Task: estimate the HSE06 ΔSCF result for a Si atom (bonded to 3 O at 1.63 to 1.65 Å and 1 Si at 2.47 Å; 1.4 Å from the defect's centre; 5.9 Å into the amorphous SiO2 from the other interface) at an O vacancy (charge 0; 5.6 Å into the amorphous SiO2 from the interface) in a stack of film of SiO2 on (001) Si0.5Ge0.5 fully strained to Si (remark: atoms' shifts narrowly missed their lab check; one small model of the interface; the alloy is an ordered stand-in; the frozen core made Si's shifts 12% too large in test molecules; includes this model's interface dipole).
Answer: Si 2p XPS peak shift towards higher binding energy from the mean peak position inside defect-free Si0.5Ge0.5 3.59 eV

Q: What does DFT-HSE06 give for a Mo_Ti center in tetragonal TiSrO3 (total spin moment of 2 μB in the 0 charge state and 3 μB in the -1 charge state) (remark: the carrier changes its orbital on the way; depends on the cell's size; may include a distortion of the host itself; such barriers missed their lab check, and real ones can be far lower)?
A: The Eb,n (classical, CC diagram, q = 0 before capture) is 0.04 eV, the Marcus barrier for conduction-band electron capture by the 0 charge state is 0.04 eV and the activation barrier for capture of a hole at charge -1, Marcus model is 1.58 eV.

Task: estimate the transition-state theory on r²SCAN+rVV10 result for the etch step (*NH)2(*O)SiF + H2O(g) → (*NH)2SiF(OH) + *OH (H2O breaking the Si-O back bond) on amorphous Si2N2O with 1.7 NH2, 3.4 OH and 3.4 NH per nm² (at the Si that starts bonded to F at 1.59, O at 1.64, N at 1.69 and N at 1.71 Å, whose 1.64 Å bond breaks, 1.18 nm² cell) (remark: this method missed its lab check on barriers; a lower path may exist; its edge-sharing tetrahedra may be unusually reactive; one patch of a glass that a learned potential made; one site of one small amorphous model; the surface is metastable, as it has a lower form).
Answer: log₁₀ of the barrier-crossing rate (s⁻¹ per free site) from the gas phase at 25 °C and 1 Torr -20.5, log₁₀ of the barrier-crossing rate (s⁻¹ per free site) from the gas phase at 250 °C and 1 Torr -10.8, log₁₀ of the barrier-crossing rate (s⁻¹ per free site) from the gas phase at 600 °C and 1 Torr -5.5, base-10 logarithm of the first-order rate constant in s⁻¹ for reaction of the adsorbed reactant at 25 °C -18.4, base-10 logarithm of the first-order rate constant in s⁻¹ for reaction of the adsorbed reactant at 250 °C -5.0 and base-10 logarithm of the first-order rate constant in s⁻¹ for reaction of the adsorbed reactant at 600 °C 2.1

Q: What does DFT-r2SCAN give for Al3Ni2 (space group P-3m1) (D5₁₃ structure, uniaxial tension along [2-1-10], all other stress components relaxed)?
A: The minimum eigenvalue of the acoustic tensor at 12.5% tensile strain is 34.4 GPa and the minimum eigenvalue of the acoustic tensor at 15% tensile strain is 27.8 GPa.

Task: estimate the r²SCAN on r²SCAN+rVV10 geometries result for reacted Br2 (split into 2 × Br (on Si)) on hydrogen-terminated silicon (111) with one hydrogen atom on each outermost silicon atom (surface coverage 0.87 nm⁻²) (remark: other products may be lower).
Answer: ΔE_vac (adsorbate-covered minus adsorbate-free surface) 0.36 eV

Q: What does LAK with a full core hole on r²SCAN geometries give for an O atom (neighbours Zn at 1.95 Å (which has 4 O), In at 2.07 Å (5 O), In at 2.13 Å (5 O); 3.56 Å from the defect) at an O vacancy (charge 0; the missing O was bonded to 1 In and 3 Zn; nearest metals In at 1.5 Å, Zn at 1.9 Å, Zn at 2.2 Å, Zn at 2.9 Å and Zn at 3.3 Å) in amorphous In-Zn mixed oxide with a molar In-to-Zn ratio of 1:1 (1 eV broadening applied, energy calibrant: measured ZnO peak) (remark: not checked against measurements; a learned potential made the glass)?
A: The O K-edge absorption cross section at the 1st of 3 peaks is 0.85 Mb, the σ_peak (O K-edge, 2nd of 3 peaks) is 0.65 Mb and the photoabsorption cross-section σ at the 3rd of 3 O K-edge peaks is 0.47 Mb.

Q: What does optB88-vdW on rev-vdW-DF2 geometries give for an ordered monolayer of the amine C18H39N (R-NH2 → RNH2*, R = octadecyl) on bare WC(0001), ending in W (5.47 molecules/nm², 2 per cell) (remark: not checked against measurements)?
A: The ΔE_rxn per molecule (vs uncoated surface + gas, negative if favourable) is -3.10 eV.

Task: estimate the r²SCAN+rVV10 on rescaled PBEsol geometries result for B atom adsorption on the (100) surface of Cu (space group Fm-3m) (on unreconstructed stepped (9 -1 1) with 11.4 Å terraces and step edges parallel to [011], one B every 7.6 Å along the step direction) (remark: this method missed its lab check; the binding is too near zero to tell its sign).
Answer: terrace-to-step segregation energy (lowest-energy site on each, positive for enrichment at steps) 0.04 eV, change in step energy per unit length on moving B from the terrace to the step -5 meV/Å, base-10 logarithm of the occupation of the most favourable step site relative to the most favourable terrace site (dilute Boltzmann approximation, 25 °C) 0.7, base-10 logarithm of the occupation of the most favourable step site relative to the most favourable terrace site (dilute Boltzmann approximation, 200 °C) 0.4 and base-10 logarithm of the occupation of the most favourable step site relative to the most favourable terrace site (dilute Boltzmann approximation, 400 °C) 0.3

Task: estimate the HSE06 on r²SCAN geometries result for an O atom (bonded to 4 In; 3.85 Å from the defect) at interstitial H (charge -1; as H on metal; nearest metals In at 1.8 Å, In at 2.0 Å, In at 2.1 Å, Ga at 3.2 Å and In at 3.5 Å) in amorphous In-Ga mixed oxide with a molar In-to-Ga ratio of 2:1 (remark: such values missed their lab check; a learned potential made the glass; usually not the lowest form at this charge).
Answer: ¹⁷O QCC (C_Q) 2.57 MHz

Task: estimate the DFT (LDA) result for SrHfO3 perovskite (1 Zn_Hf + 1 O vacancy per 8 f.u.) (most favorable arrangement found, cell and ions relaxed, space group P1, referred to pseudo-cubic axes a ≤ b ≤ c) (remark: not checked against measurements).
Answer: unit cell parameter a 4.021 Å, lattice constant b 4.024 Å, cell parameter along the c axis 4.030 Å, V/Z 65.22 Å3, mean bridging-anion bond angle between neighbouring octahedra 156.2 degrees and largest deviation of α, β or γ from 90° 0.3 degrees

Q: What does RPBE//rev-vdW-DF2 give for the reaction AlF* + H* → Al* + HF* on Al-terminated D023-ZrAl3(110) (remark: a lower path, on which other bonds change too, may exist)?
A: The ETS − EIS, with the reactants adsorbed separately as the initial state is 2.12 eV.

Q: What does DFT-r2SCAN give for an O vacancy with added 2 H near the interface of amorphous HfO2 on amorphous InGa3Zn2O8 (0.7 Å into the amorphous InGa3Zn2O8 from interface 1) (remark: one site in one model; not checked against measurements)?
A: The total detachment energy of 2 H to free atoms at unchanged charge state 0 is 4.04 eV.

Task: estimate the PBEsol on r²SCAN geometries result for vacancy-assisted Co migration in IrSi (space group Pnma) (at a Si lattice site with a paired Si vacancy, cell axes ordered b < a < c) (remark: not checked against measurements).
Answer: impurity–vacancy binding energy (positive if attractive) 0.17 eV

Q: What does BEEF-vdW on rev-vdW-DF2 geometries give for an ordered monolayer of the phosphonic acid C11H25O4P (R-PO(OH)2 → RPO3H* + H*, R = 11-hydroxyundecyl, H* on a surface anion) on bare (10-10) surface of AlN (remark: not checked against measurements; a small difference, which magnifies errors; at one density or more, protons moved, so the layer isn't quite the equation's product)?
A: The ΔE per added molecule (2.59 → 3.24 molecules/nm², ΔE < 0 favorable) is -8.3 eV.

Q: What does DFT-r2SCAN give for a Ga atom (bonded to 4 O at 1.78 to 1.95 Å) in In-Ga-Zn oxide (amorphous, 1:3:6 metal atomic ratio) (no defects, quench #6) (remark: such values missed their lab check; a learned potential made the glass)?
A: The nuclear quadrupole coupling constant C_Q of ⁷¹Ga is -29.7 MHz and the electric-field-gradient (EFG) asymmetry η is 0.73.

Q: What does PBEsol on r²SCAN geometries give for dissolved Nb in TaC (space group Fm-3m) (rich limits set by the pure elements or spontaneous vacancies, ignoring other compounds) (remark: not checked against measurements)?
A: The equilibrium interstitial diffusion activation energy Q in the Ta-rich limit, measured from its lowest-energy site is 13.16 eV and the equilibrium interstitial diffusion activation energy Q in the C-rich limit, measured from its lowest-energy site is 13.59 eV.

Q: What does DFT-r2SCAN give for P on In's site next to P on In's site in zinc-blende InP (space group F-43m) (in its lowest form at each charge)?
A: The relaxation volume ΔV_rel of the 0 charge state is -24.3 Å3, the lowest (most negative or least positive) strain derivative of the formation energy among defect orientations, (001) biaxial tension, q = 0 is 8 meV/%, the biaxial strain coefficient of the defect formation energy ((001) plane, tensile positive), highest value over all orientations, charge state 0 is 161 meV/%, the rate of change of the formation energy with uniaxial-stress tensile strain along [110], q = 0, lowest value over orientations is -48 meV/% and the dE_f/dε for uniaxial stress ∥ [110] (ε > 0 in tension, q = 0, max. over orientations) is 126 meV/%.

Task: estimate the DFT-r2SCAN result for the Vac_Be–B_Be center in wurtzite BeO (minimum-energy configuration at every charge state) (remark: not checked against measurements).
Answer: minimum principal component of the elastic dipole tensor for q = 0 (positive = expansive) -4.1 eV, P2 (q = 0), elastic dipole tensor eigenvalue with P1 ≤ P2 ≤ P3 (positive for expansion) 0.5 eV and highest principal component of the elastic dipole tensor, P_max (charge state 0, positive for expansion of the host) 1.0 eV

Task: estimate the PBEsol ΔSCF on r²SCAN geometries result for As on B's site next to As on B's site in cubic BAs (space group F-43m) (charge 0, atom: B with 4 As at 2.05 to 2.09 Å, 3.5 Å from the defect) (remark: such values missed their lab check, which had only other elements; one k-point can split like atoms by about 0.3 eV).
Answer: B 1s binding energy shift with respect to the pristine bulk 0.10 eV

Q: What does PBEsol + non-self-consistent spin-orbit coupling on rescaled r²SCAN geometries give for Al3Pd2 (space group P-3m1) (remark: not checked against measurements)?
A: The area-normalised bulk conductance in the ballistic limit ([10-10] direction, 300 K) is 0.567 ×10¹⁵ S/m².

Q: What does LAK on r²SCAN+rVV10 geometries give for HfS2 (P-3m1) with Br on 5.56% of the S sites (1.7×10²¹ cm⁻³) (bulk layered crystal, periodic array of neutral dopants, at the undoped r2SCAN+rVV10 lattice, no spin-orbit coupling) (remark: not checked against measurements)?
A: The EF − E_CBM of the pure host at equal electron concentration with a homogeneous compensating background charge is 0.179 eV.

Q: What does DFT-r2SCAN give for Pd on P's site in MoP (space group P-6m2) (rich limits set by the pure elements or spontaneous vacancies, ignoring other compounds) (remark: not checked against measurements)?
A: The Pd impurity formation energy in the Mo-rich limit, referenced to bulk Pd is 1.86 eV and the Pd impurity formation energy in the P-rich limit, referenced to bulk Pd is 3.28 eV.

Task: estimate the TASK on r²SCAN geometries result for Cd-doped GaAlAs2 (P-4m2, 6.25% of Ga sites substituted, 6.8×10²⁰ cm⁻³) (neutral dopants arranged periodically in an ordered alloy, fixed undoped r2SCAN cell, without spin-orbit interaction) (remark: not checked against measurements).
Answer: shift of the lowest VBM sublevel (doped − undoped) -0.571 eV, spectral weight in the lowest-energy level arising from valence band edge splitting 8 %, shift of the second-lowest VBM sublevel (doped − undoped) 0.117 eV and SW of the 2nd-lowest VBM sublevel 91 %

Task: estimate the harmonic transition-state theory on RPBE//rev-vdW-DF2 result for the step Si2H6* → SiH3SiH2* + H* on EtCp-precovered NiSi(111) (Ni/Si termination, 1.9 EtCp nm⁻²) (surface cell area 1.54 nm²) (remark: the reactant is unbound in this method, so this means little).
Answer: 200 °C forward rate constant, log10(k/s⁻¹) 8.9, 300 °C forward rate constant, log10(k/s⁻¹) 9.3 and 400 °C forward rate constant, log10(k/s⁻¹) 9.5

Q: What does RPBE on rescaled r²SCAN geometries give for a free-standing [100] NW (diameter 0.48 nm) of AlOs (space group Pm-3m) (Al2Os2 per period, 4 atoms in total)?
A: The N(EF) is 1.07 states/(eV atom).

Task: estimate the DFT-r2SCAN result for the Cu-C pair (Cu on Rh's site and interstitial C) in Rh (space group Fm-3m) (108-site supercell, 3.32 Å apart, sharing 3 host neighbours, C beside 6 Rh).
Answer: shortest C-Rh interatomic distance 2.00 Å

Q: What does PBEsol ΔSCF on r²SCAN+rVV10 geometries give for a surface O atom (bonded to H and 2 Hf, and to Al of the adsorbate; 0.1 Å above the adsorbate-free surface's top heavy atom; one of 2 alike) beside reacted AlCl3 (split into AlCl2 (on Hf and O) and Cl (on Hf)) on hydroxylated m-HfO2(001) slab with 7.6 bridge-bonded OH per nm² of surface (surface coverage 0.95 nm⁻²) (remark: its lab check passed, but had no case like this; other products may be lower)?
A: The O 1s core ionization energy (relative to the vacuum level of the surface with no adsorbate, calibrated using one experimental peak) is 537.42 eV and the O 1s binding energy shift relative to the substrate peak is 2.02 eV.

Q: What does DFT-r2SCAN give for an In atom (bonded to 6 O; 3.70 Å from the defect) at an O vacancy (charge 0; the missing O was bonded to 1 In, 1 Ga and 2 Zn; nearest metals Ga at 1.4 Å, Zn at 1.6 Å, Zn at 1.7 Å, In at 2.7 Å and Zn at 3.3 Å) in In-Ga-Zn oxide (amorphous, 5:1:6 metal atomic ratio) (remark: not checked against measurements; a learned potential made the glass; with the core hole its sign may differ)?
A: The In 1s binding energy shift without final-state effects, relative to the In average in the defect-free film is -0.05 eV and the defect-induced initial-state shift in the In 1s binding energy of the same atom is 0.03 eV.

Q: What does harmonic transition-state theory on RPBE//rev-vdW-DF2 give for the reaction CO2* → CO* + O* on Ru/Si-terminated CsCl-type RuSi(110) precovered with 6.2 CO per nm² (surface cell area 0.97 nm²)?
A: The log10 of the reverse reaction rate per site in s⁻¹ at unit coverages and 300 °C is 2.7.

Q: What does r²SCAN+rVV10 give for the reaction AsH2C(CH3)3(g) + Cl* → AsHC(CH3)3* + HCl(g) (exchange with a surface group; the molecule's H atom bonds to the surface group's Cl atom, and the rest of the molecule stays on the surface) at a surface Ga atom on otherwise clean GaSb(110) surface (H on an adjacent Sb, 1.58 nm² surface cell)?
A: The ZPE shift of the forward reaction barrier, from the adsorbed state is -0.05 eV, the difference in zero-point energy between the transition state and the separated reactants is -0.03 eV, the zero-point correction to E_ads before reaction is 0.02 eV and the ZPE contribution to the overall reaction energy, with reactants and products both at infinite separation is -0.06 eV.

Task: estimate the optB88-vdW on rev-vdW-DF2 geometries result for an ordered monolayer of the carboxylic acid C12H24O2 (R-COOH → RCOO* + ½ H2, R = undecyl) on (110) face of bare tantalum (3.72 molecules/nm², 2 per cell) (remark: not checked against measurements; a carboxylate has bent over, and binds through its carbon too).
Answer: ΔE_rxn per molecule (vs uncoated surface + gas, negative if favourable) -4.72 eV

Task: estimate the ωB97X-D3(BJ) result for the gas-phase protolysis TaHCp2(OH)2 + H2O → TaCp2(OH)3 + H2.
Answer: ΔS‡(298 K, 1 bar) relative to separated reactants on the singlet surface -150.4 J/(mol K) and zero-point energy correction to the activation enthalpy from separated reactants (singlet pathway) -8.1 kJ/mol